{"compound": "Mg2 O4 Si1", "space_group": "Cmc21, No. 36", "method": "HISS", "calculated widest band gap in the vicinity of the Fermi level [eV]": 8.054, "calculated occupied-unoccupied gap [eV]": 8.054, "measured": "Mg2 O4 Si1 (forsterite, Pnma): band gap 7.8 eV"}
{"compound": "N6 Nb1 Ti4 Zr1", "space_group": "P3m1, No. 156", "system": "neutral Zr antisite on the Nb site, 48-atom cell", "method": "DFT-r2SCAN", "remark": "doubtful: the cells may differ in a second way, such as a distortion that only some of them made, so their differences needn't come from the stated change", "density of states N(E) averaged over approximately EF ± 0.4 eV [states/eV per atom]": 0.391}
{"compound": "Ge1 Ir1 Zn2(0001)", "space_group": "P63/mmc, No. 194", "system": "4.1 Å film", "method": "WC", "remark": "doubtful: it includes the strain energy of another functional's geometry", "surface energy σ [J m-2]": 1.34}
{"compound": "CrFeSb4", "space_group": "P2/m", "system": "(110) surface, 5.5 Å film", "method": "DFT-PBEsol", "surface energy σ [J m-2]": 0.62}
{"compound": "Fe1 Ni3(1 1 0)", "space_group": "P4/mmm, No. 123", "system": "3.5 Å film", "method": "PBEsol+SOC", "total magnetic moment per atom [μ_B/atom]": 1.27}
{"compound": "Ag1 Al2 Co1", "space_group": "P-3m1, No. 164", "method": "r2SCAN-L", "total magnetic moment per atom [μ_B/atom]": 0.22}
{"compound": "Ir3Ni5", "space_group": "Cmmm", "system": "neutral Ni vacancy (site 2 of 3), 32-atom cell, Ni-rich", "method": "DFT-r2SCAN", "E_f [eV]": 1.59}
{"compound": "Bi3 Pd12 Pt1", "space_group": "P4/mmm, No. 123", "system": "neutral Pt antisite on the Pd site (site 3 of 5), 32-atom cell", "method": "r2SCAN+SOC", "density of states N(E) averaged over approximately EF ± 0.4 eV [states/eV per atom]": 0.697}
{"compound": "C3 Ga2 Ta5", "space_group": "R-3m, No. 166", "method": "DFT-PBEsol", "compression modulus [GPa]": 231}
{"compound": "As3 Cu4 Ge1 Sr2", "space_group": "C222, No. 21", "system": "substitutional Hf on the Sr site, 1 in 6", "method": "DFT-PBEsol", "remark": "doubtful: it relaxed to a cell whose proportions differ from the given one's by over 8%", "ΔE_sub [eV]": 1.97}
{"compound": "ZrPt7Si2", "space_group": "I4/mmm", "system": "(100) surface, 7.9 Å film", "method": "MACE-MPA-0 (machine-learned potential)", "surface energy σ [J m-2]": 1.81}
{"compound": "Ti3Ga2N", "space_group": "P4132", "system": "S substituting for N, 1 in 4", "method": "BEEF-vdW", "density of states N(E) averaged over approximately EF ± 0.4 eV [states/eV per atom]": 0.672}
{"compound": "B1 Ba1 Cu1 Se3(0 0 1)", "space_group": "C2/m, No. 12", "system": "14.1 Å film", "method": "DFT-r2SCAN", "ionisation energy [eV]": 4.46}
{"compound": "Co1 Ge2 Hf2", "space_group": "Cmmm, No. 65", "system": "substitutional Fe on the Co site, 1 in 6", "method": "DFT-r2SCAN", "lattice parameter along the a axis [Å]": 9.148, "b-axis length [Å]": 9.149, "c-axis lattice parameter [Å]": 3.979, "mean distance between the dopant and its 4 nearest neighbours [Å]": 2.520, "relative change in volume per atom [%]": 2.361}
{"compound": "CdCo2F6", "space_group": "P-31m", "method": "LDA+U", "maximum site-projected spin moment [μ_B]": 2.748}
{"compound": "B5 N4 P1", "space_group": "Imm2, No. 44", "system": "substitutional O on the N site (site 2 of 2), 1 in 20", "method": "DFT-PBEsol", "ΔE_sub [eV]": 1.15}
{"compound": "F4 Nb1 Tl2", "space_group": "Fmmm, No. 69", "method": "DFT-HSE06", "calculated band-gap energy [eV]": 0.00}
{"compound": "Mn2 O6 Ti1(10-10)", "space_group": "P-31m, No. 162", "system": "12.4 Å film", "method": "PBEsol+U", "remark": "not the ground state", "total magnetic moment per atom [μ_B/atom]": 0.67}
{"compound": "Cu1 Mg5 Pd2", "space_group": "Pbam, No. 55", "system": "substitutional Ca on the Mg site (13-fold site), 1 in 20", "method": "r2SCAN+rVV10", "density of states N(E) averaged over approximately EF ± 0.4 eV [states/eV per atom]": 0.326}
{"compound": "Sn2 Ta1 Ti3(10-10)", "space_group": "P-3m1, No. 164", "system": "16.1 Å film", "method": "vdW-DF-C09", "remark": "doubtful: it includes the strain energy of another functional's geometry", "surface energy σ [J m-2]": 2.09}
{"compound": "Al1 La3 Mg1(0 0 1)", "space_group": "Cmcm, No. 63", "system": "10.9 Å film", "method": "BLYP", "remark": "doubtful: it includes the strain energy of another functional's geometry", "surface energy σ [J m-2]": 0.58}
{"compound": "As1 Co1 S1(0 1 0)", "space_group": "Pmn21, No. 31", "system": "9.1 Å film", "method": "DFT-PBEsol", "density of states N(E) averaged over approximately EF ± 0.2 eV [states/eV per atom]": 0.312}
{"compound": "Pt2Pd8Bi", "space_group": "C2/m", "system": "(100) surface, 20.7 Å film", "method": "HSEsol", "work function φ [eV]": 5.28}
{"compound": "Ca1 Cu4 Ni2(1 0 1)", "space_group": "I4/mmm, No. 139", "system": "11.3 Å film", "method": "r2SCAN+rVV10", "calculated band-gap energy [eV]": 0.00}
{"compound": "Fe2Ni7", "space_group": "P-62m", "system": "neutral Ni-on-Fe antisite, 27-atom cell", "method": "DFT-r2SCAN", "density of states N(E) averaged over approximately EF ± 0.4 eV [states/eV per atom]": 0.929, "spin polarisation near the Fermi level [%]": -67.72, "net spin magnetisation per cell [μ_B]": 29.91, "maximum site-projected spin moment [μ_B]": 3.091}
{"compound": "Nb1 Ru1 Ta2", "space_group": "Fm-3m, No. 225", "system": "neutral missing Nb atom, 32-atom cell", "method": "LDA (VWN)", "density of states N(E) averaged over approximately EF ± 0.4 eV [states/eV per atom]": 0.674}
{"compound": "Ba3 I2 Si1", "space_group": "Fddd, No. 70", "system": "substitutional Ge on the Si site, 1 in 4", "method": "HISS", "calculated widest band gap in the vicinity of the Fermi level [eV]": 0.680, "calculated occupied-unoccupied gap [eV]": 0.680}
{"compound": "Ir1 La1 Sb1(10-10)", "space_group": "P-62m, No. 189", "system": "19.4 Å film", "method": "DFT-HSE06", "calculated band-gap energy [eV]": 0.00}
{"compound": "Pt1 Se4 Te1", "space_group": "C2/m, No. 12", "system": "sheet, 3 layers", "method": "rVV10", "density of states N(E) averaged over approximately EF ± 0.2 eV [states/eV per atom]": 0.215}
{"compound": "Al2PAs", "space_group": "R-3m", "system": "(11-20) surface, 5.4 Å film", "method": "DFT-r2SCAN", "average nearest-neighbor distance [Å]": 2.454, "geometric slab thickness excluding atomic radii [Å]": 4.488, "smallest interatomic separation [Å]": 2.339}
{"compound": "Cs3F2Cl", "space_group": "P-3m1", "system": "(10-10) surface, 15.2 Å film", "method": "PBEsol+D3(BJ)", "EA [eV]": 0.73}
{"compound": "Ga1 Pt4 Sn1", "space_group": "P4/mmm, No. 123", "system": "neutral missing Sn atom, 24-atom cell, from the pure elements", "method": "SCAN+rVV10", "remark": "doubtful: it includes the strain energy of another functional's geometry", "E_f [eV]": 4.65}